Simulation summary

| formula | space group | case | theory | result |
|---|---|---|---|---|
| Zr3Ti3CoSe2 | #189 | substitutional Cl on the Se site, 25% Cl doping | PBEsol | density of states within about 0.4 eV of the Fermi level 0.810 states/eV per atom |
| Ti3MoC4 | #166 | - | PBEsol | density of states within about 0.2 eV of the Fermi level 0.289 states/eV per atom; shear modulus (Hill average) 207.8 GPa; Young's modulus (Hill average) 503.9 GPa; elastic constant C11 568.0 GPa; elastic constant C12 141.0 GPa; elastic constant C13 168.7 GPa |
| Y8Ti(100) slab | #139 | d_slab = 10.4 Å | HSE06 | density of states within about 0.2 eV of the Fermi level 1.344 states/eV per atom |
| LaAgSeTe | #14 | substitutional Co on the Ag site, 12.5% Co doping | r2SCAN+rVV10 | net spin moment of the cell 2 μB; largest spin moment on one atom 1.879 μB |
| In3GaAl2As6 | #8 | - | HSE06 | computed widest gap near the Fermi level 1.149 eV; computed gap between filled and empty levels 1.149 eV |
| RhCo3 | #194 | neutral H interstitial, supercell of 24 atoms | r2SCAN | largest shift of a host atom 0.043 Å |
| ScAuIn(11-20) slab | #187 | d_slab = 11.6 Å | r2SCAN | mean distance to the nearest neighbour 2.797 Å; distance between the film's outermost nuclei 10.13 Å; shortest distance between two atoms 2.647 Å |
| Ni3Cu5In4 | #164 | - | r2SCAN+rVV10 | formation energy -0.01 eV/atom |